InGaZnO$_4$ (amorphous, low density, 5.53 g/cm³), O atom (neighbours Ga at 1.81 Å (which has 5 O), Zn at 2.00 Å (5 O), In at 2.06 Å (6 O), Zn at 2.45 Å (5 O); 2.5 Å from the defect) at interstitial H (charge -1; as H on metal; nearest metals Zn at 1.7 Å, Ga at 1.8 Å, Zn at 2.2 Å, Ga at 2.9 Å and Ga at 3.1 Å); LAK on r2SCAN geometries (remark: such values missed their lab check; a learned potential made the glass; usually not the lowest form at this charge; the sign means little, as η is near 1); ¹⁷O quadrupole coupling C_Q (eQV_zz/h): -3.64 MHz; asymmetry parameter η of the electric field gradient tensor: 0.85
gas-phase reaction BF3 + NH3 → BF2(NH2) + HF; transition-state theory on r2SCAN-D4//PBE0-D3(BJ) (remark: not checked against measurements; the barrier from the reactants' complex may be much higher); log10 of the pseudo-first-order rate constant in s⁻¹ at 100 Pa of co-reactant and 200 °C: -3.0; log10 of the pseudo-first-order rate constant in s⁻¹ at 100 Pa of co-reactant and 300 °C: -2.0; log10 of the pseudo-first-order rate constant in s⁻¹ at 100 Pa of co-reactant and 400 °C: -1.2
PF$_3$ on Ir(111); r2SCAN+rVV10//rev-vdW-DF2 (remark: the same calculation in rev-vdW-DF2 missed its lab check on binding energies); Gibbs free energy change on adsorption (harmonic) at 200 °C and 10 Pa: -1.20 eV; Gibbs free energy change on adsorption (harmonic) at 300 °C and 10 Pa: -0.95 eV; Gibbs free energy change on adsorption (harmonic) at 400 °C and 10 Pa: -0.70 eV
bare TiN(100), reaction hexyne → C6H9* + H* (by C-H scission, with the H going to the surface's N; hexyne = 3-hexyne), 1.16 nm² cell; optB88-vdW//r2SCAN+rVV10 (remark: r2SCAN+rVV10 missed its lab check on barriers); barrier height measured from the adsorbed state: 1.18 eV; transition-state level, with the zero of energy at the separated reactants: 0.22 eV
SiBCN (amorphous, 8 at% H, model formula Si$_{28}$B$_{24}$N$_{54}$C$_8$H$_{10}$), reaction B-N + H2O → B-OH + H-N of one molecule with one B-N bond, one reaction site selected for a low transition state, bond length 1.45 Å, 3 N on the attacked B, 1 H and 2 B on the leaving N, angles to that bond at N of 104° and 118°; transition-state theory on r2SCAN+rVV10 (remark: not checked against measurements; the glass is a bond-switching model; other bonds change too; this glass's gap and easiest reactions may be those of defects; the attacked bond doesn't fully break; no tunnelling or back reaction); log₁₀ of the pseudo-first-order rate constant per bond in s⁻¹, in equilibrium with gas at 1 bar and 400 °C: 6.9; log₁₀ of the pseudo-first-order rate constant per bond in s⁻¹, in equilibrium with gas at 1 bar and 900 °C: 6.1
the gas-phase dissociative ionization e⁻ + SiH2(OH2) → SiH2 + H2O⁺ + 2 e⁻; r2SCAN-D4//ωB97X-D3(BJ) (remark: not checked against measurements); minimum energy thermochemically required for the reaction at 0 K: 13.04 eV
Ta (space group Im-3m), Os on Ta's site; r2SCAN + defect scattering theory; residual resistivity per atomic percent in the dilute limit: 1.76 μΩ cm per at.%
c-indium oxide, interstitial N, charge +1, spin 1, about C1 symmetry, nucleus: In with 5 O at 2.08 to 2.20 Å and 1 N at 2.25 Å, 2.25 Å from the atom with the most spin; hybrid DFT (HSE06) (remark: the isotropic part lacks core polarization); ¹¹⁵In isotropic hyperfine constant: 18.2 MHz; ¹¹⁵In anisotropic HF coupling A$_{aniso}$ (A∥ = A$_{iso}$ + 2A_aniso): 10.8 MHz
the gas-phase reaction Ti(CH3)2Cp2 → TiCp2 + C2H6; transition-state theory on ωB97M-V//PBE0-D3(BJ) with Lindemann falloff (remark: this method missed its lab check on main-group rates; the products need a change of spin); log₁₀ of the unimolecular rate constant k$_{uni}$ (s⁻¹) at 300 °C in 100 Pa of N$_2$: -1.9
methylated a-SiO$_2$ (SiOCH model) with 2.8 Si-CH$_3$ and 1.4 OH per nm², reaction AlH3(NMe3) → AlH3* + NMe3 (AlH3(NMe3) = trihydrido(trimethylamine)aluminium), 1.45 nm² supercell; optB88-vdW//r2SCAN+rVV10 (remark: r2SCAN+rVV10 missed its lab check on barriers; one patch of a glass that a learned potential made; the saddle may be that of another motion; the slab may have a lower form); barrier height measured from the adsorbed state: 0.89 eV; transition-state level, with the zero of energy at the separated reactants: -0.06 eV
Ru(0001) (clean surface), reaction Ru(EtCp)2 → C14H17Ru* + H* (by C-H scission; Ru(EtCp)2 = bis(ethylcyclopentadienyl)ruthenium) at a full inhibitor layer of butylamine (bound by BuNH2 → C4H10N* + ½ H2; 2.5 per nm²), 1.57 nm² periodic slab, gas held at 10 Pa; transition-state theory on optB88-vdW//r2SCAN+rVV10 (remark: not checked against measurements; an unconfirmed saddle; with estimated vibrations); activation energy for reaction out of the adsorbed state from the Arrhenius equation at 250 °C: 0.98 eV; log10 of the rate constant from the adsorbed state in s⁻¹ at 250 °C: 3.4; log10 of the backward rate constant (s⁻¹) at 250 °C: 5.9; log10 of the reactive sticking coefficient at 250 °C: -5.9
a free-standing (100) film of 6 cation layers cut from antipolar orthorhombic (Pbca) Hf0.5Zr0.5O2, indexed on a 10.0 × 5.2 × 5.1 Å cell, Hf and Zr in alternate planes, at -3% biaxial strain, bare; HSE06 on r2SCAN+rVV10 geometries (remark: not checked against measurements; it may have no barrier to the lower form; only metastable; the k-mesh can miss a band edge); χ (bulk CBM, two-surface average): 3.20 eV
H-terminated Si(111) with one H per top-layer Si atom, etch step (*Si)3SiH + NH3(g) → (*Si)2SiH(NH2) + *SiH (NH3 breaking the Si-Si back bond), 1.15 nm² surface cell; HSE06-D3(BJ)//r2SCAN+rVV10 (remark: not checked against measurements); adsorption energy before reaction (negative if bound): -0.13 eV; reaction energy with the separated reactants as the zero of energy: 0.68 eV; E$_{rxn}$ at the lowest-energy site found, separated reactants → product: 0.59 eV
a-SiO_x with x = 1.75 (simulation cell: Si$_{40}$O$_{70}$), reaction Si-O + NH3 → Si-NH2 + H-O of one molecule with one Si-O bond, at one 1.63 Å bond picked as typical, with the attacked Si bonded to 3 O and 1 Si, and the leaving O to 2 Si at an angle of 147° to the bond, before the molecule comes; r2SCAN+rVV10 (remark: the glass is a bond-switching model); atoms-in-molecules (AIM) charge on the Si undergoing attack: 2.40 e; net Bader charge on the departing O: -1.64 e
a-In–Ga–Zn–O with cation ratio In:Ga:Zn = 1:4:1, Ga atom (with a share of the trapped electrons; neighbours O at 1.87, 1.89 and 1.93 Å; nearest metal In at 2.60 Å; 3.46 Å from the defect) at interstitial H (charge -1; as a hydroxyl; nearest metals Ga at 2.4 Å, Ga at 2.4 Å, Ga at 2.5 Å, In at 2.7 Å and In at 2.9 Å); LAK on r2SCAN geometries (remark: such values missed their lab check; a learned potential made the glass; metals trap two of the electrons, and in HSE06 such forms are almost never as stable as charge +1; includes a lasting rearrangement of the glass); C_Q(⁷¹Ga): 21.0 MHz; asymmetry parameter η of the electric field gradient tensor: 0.59
gaseous BHBr2, name: dibromoborane; binary-encounter-Bethe (BEB) theory on Hartree-Fock orbitals with an ωB97M-V threshold (remark: not checked against measurements); peak total electron-impact ionisation cross-section: 9.78 Å²; electron ionization (EI) cross-section peak energy: 64 eV
bare Co(0001) slab, C atom (in C2H5; bonded to 2 H and C, and to 3 Co of the surface) of reacted GaEt3 (split into C4H10Ga (on Co) and C2H5 (on Co)), surface coverage 1.19 nm⁻²; r2SCAN+rVV10 (remark: other products may be lower); C-H bond distance: 1.12 Å; length of the C–C bond: 1.54 Å; closest C–Co contact distance to the surface: 2.17 Å; largest C(adsorbate)–Co(surface) bond distance: 2.20 Å; height relative to the topmost heavy atom of the surface before adsorption: 1.7 Å
Sn–O bond scission in Sn(OH)$_2$F-OSn(OH)$_3$, a molecular model of SnO$_2$, via acidic hydrolysis with H$_3$O⁺ in water, with 3 extra water molecules treated explicitly, 1 mol L⁻¹ etchant, via hydrolysis; r2SCAN-D4/SMD//B3LYP-D4 (remark: this method missed its lab check; includes the metal's uptake of water; the metal may hold too few waters; forms with a further bridge, which can be much lower, were left out); Gibbs free energy of the reactant complex relative to the separated reactants at 25 °C: -97.7 kJ/mol; Gibbs energy of activation Δ‡G from separated reactants (tin–oxygen bond cleavage, T = 25 °C): -53.1 kJ/mol; free energy of the product complex with respect to the isolated reactants at 25 °C: -87.3 kJ/mol
an NbOI2-type monolayer of NbOBr2, at +4% strain along the halogen-bridged axis with the other axis held, relaxed from a polar start; DFT (LDA) (remark: not checked against measurements; it has no polar well); valence band edge referenced to the upper vacuum level: -5.740 eV; E$_{CBM}$ w.r.t. the vacuum above the top surface: -5.243 eV
first transition state in the aqueous oxidation of the Si-H bond of Si(OSiH3)3-H (a cluster model of silicon's native oxide) by H2O2 with HCl, 3 further explicit waters, etchant at 1 mol/L, its parts already together, multistep oxidation; at this point: Si-O forms and H transfer; B3LYP-D4/C-PCM; distance between the central Si and the leaving H: 1.474 Å; imaginary frequency magnitude: 537 cm⁻¹; incipient Si–O bond length: 2.015 Å; angle between the forming bond and the leaving-group bond: 77 deg
cubic boron arsenide (space group F-43m), Sn substitutional on As, [defect] = 1×10²⁰ cm⁻³, q = -1, ignoring scattering from mobile carriers; HSE06 (partly with r2SCAN force constants) + T-matrix and Boltzmann transport (remark: the same calculation in r2SCAN missed its lab check on dopants that give free carriers); κ$_L$ (300 K, defect mass perturbation only): 249 W/(m·K); κ$_L$ (300 K, defect IFC perturbation only): 473 W/(m·K)
reaction NH$_3$* + Br* → NH$_2$* + HBr* on the Mo(111) surface; optB88-vdW//rev-vdW-DF2 (remark: not checked against measurements); energy of reaction with all species adsorbed separately: 1.80 eV
intermediate of the aqueous Si(NH$_2$)$_3$-NHCH$_3$ + HF$_2$⁻ reaction (Si–N cleavage, SiCN cluster model), 3 further explicit waters, etchant at 1 mol/L, associative path; at this point: adduct; B3LYP-D4/C-PCM; distance between the central Si and the leaving N: 2.029 Å; length of the new Si-F bond: 1.728 Å; angle of the new bond relative to the bond to the leaving group: 177 deg
m-phase HfO$_2$(001) on an amorphous SiO$_2$ layer, interstitial H (charge -1; 1.2 Å into the monoclinic HfO2 from the interface; nearest its centre are H at 0.0 Å, Hf at 2.0 Å and Hf at 2.0 Å) in a stack; PBEsol on HSE06 geometries (remark: atoms' shifts narrowly missed their lab check; one small model of the interface); defect-induced Hf 4f BE shift without final-state effects (one atom 2.0 Å from the defect center, lower signed value of the 2 site types there): -0.56 eV; defect-induced initial-state Hf 4f binding-energy shift for one atom 2.0 Å from the defect center (higher-valued of 2 site types at that distance): -0.37 eV; defect-induced O 1s XPS binding energy shift in the initial-state approximation for an atom located 2.3 Å from the center of the defect, ranked 3rd of the 3 types there in descending order of value: -0.61 eV; initial-state O 1s binding-energy shift caused by the defect (mean over 2 atoms 2.3 Å from the defect's centre, the 2nd highest in value of 3 sorts there): -0.36 eV; initial-state ΔBE(O 1s) due to the defect (single atom, highest ΔBE of 3 site types 2.3 Å from defect center): -0.29 eV; O 1s ΔBE due to the defect (initial state, single atom, r = 2.5 Å from the defect centre): -0.32 eV